| Compound | System | Functional | Remark | net energy change of the relaxed slab plus any departed species at rest, relative to the pristine slab and the free projectile [eV] |
|---|---|---|---|---|
| p(2×2)-reconstructed clean Si(100) with buckled dimers | one impact of a neutral 50 eV Ar atom, incident at 75° from the normal, on a line that passes 0.90 Å from Si at the top and 1.96 Å from Si 0.7 Å below the top, slab at 0 K | DFT (r2SCAN) | not checked against measurements; one trajectory, not a mean; too near zero to tell its sign | 0.21 |